Computed values

r2SCAN+rVV10 gives a surface Hf atom (bonded to 6 O, and to S of the adsorbate; 1.8 Å below the adsorbate-free surface's top heavy atom) beside intact adsorbed PhSH on hydroxylated m-HfO₂(1̄11) with terminal and bridging OH coverages of 2.3 and 2.3 nm⁻² (surface coverage 0.76 nm⁻²) a minimum bond distance r_min(Hf–O) of 2.03 Å, a max. Hf-O bond distance of 2.25 Å and a surface–adsorbate Hf–S bond length of 2.89 Å.